DFT results

* Li2TlInS4 (#82): r2SCAN minimum lithium–sulfur bond distance d_min 2.43 Å, minimum indium–sulfur bond distance d_min 2.47 Å, minimum thallium–sulfur bond distance d_min 2.55 Å
* NaCu2F6 (#12): r2SCAN minimum copper–fluorine bond distance d_min 1.89 Å, minimum sodium–fluorine bond distance d_min 2.30 Å
* Zr2TiPd4As4 (#6): r2SCAN minimum palladium–arsenic bond distance d_min 2.43 Å, minimum zirconium–arsenic bond distance d_min 2.66 Å, minimum titanium–arsenic bond distance d_min 2.68 Å
* AgGa5 (Cmmm): r2SCAN minimum silver–gallium bond distance d_min 2.87 Å, nearest-neighbour Ga–Ga distance 2.88 Å